When tetragonal Fe2IrPt in #139 is calculated with r2SCAN, from the Fermi surface, the direction-averaged plasma frequency is 4.72 eV.